1. Y4BiTe3 (space group P2/c, No. 13): DFT-LDA electronic density of states near the Fermi level (within about 0.4 eV) 0.526 states/eV per atom
2. UNCl (space group P4/nmm, No. 129): GGA-PBEsol maximum local spin moment 1.949 μB
3. rocksalt ZnS (space group Fm-3m, No. 225): PET-OMAD-S (machine-learned potential) total energy with respect to the P63mc structure 269.5 meV per atom
4. Ti3SiB (space group Cmcm, No. 63): GGA-PBEsol (remark: doubtful: it relaxed to a cell whose proportions differ from the given one's by over 8%) volume 13.8 Å3/atom